| compound | space group | theory | result | experiment |
|---|---|---|---|---|
| orthorhombic O8SnTiZn4 | Pmc2_1, No. 26 | DFT (r2SCAN) | volume 11.2 Å³/atom | - |
| stannite Cu2ZnGeS4 | I-42m | hybrid DFT (HSE06) | calculated least direct gap 1.71 eV; density 4.32 g/cm³; energy above competing phases 6 meV/atom | band gap = 2.25 eV (stannite, 300 K, direct), density = 4.354 g/cm³ (stannite, 300 K, X-ray) |
| NaAg2SbCl6 | R-3 | r2SCAN+rVV10 | net magnetic moment 0.00 μB/atom | - |
| trigonal B2KO6Sb | P-3, No. 147 | DFT (r2SCAN) | density 3.30 g/cm³; cohesive energy 5.44 eV/atom | - |